* bare Rh(111), F atom (bonded to C; one of 6 alike) of intact adsorbed hexafluoroacetylacetone (enol), coverage 1.01 per nm²: r2SCAN ΔSCF on r2SCAN+rVV10 geometries (remark: its lab check passed, but had no case like this) binding energy of the F 1s photoemission line (zero at the Fermi level, calibrated using one measured line) 686.98 eV
* reaction Ru(CO)* → Ru* + CO* on Ru/Si-terminated CsCl-type RuSi(110): rev-vdW-DF2 Ru-C bond length in the transition state (breaking bond) 2.37 Å, transition-state imaginary-mode wavenumber with immobile slab atoms, sign dropped 135 cm^-1, net adsorbate charge at the transition state from Bader analysis -0.90 e, ZPE correction to the forward barrier -0.03 eV